{"compound": "Rh3IrCr4", "space_group": "I4/mmm", "method": "LDA", "remark": "doubtful: the cell and its end members may not have kept one structure", "enthalpy of mixing ΔH_mix from the P4/mmm end members CrRh and CrIr [meV atom⁻¹]": -4.046}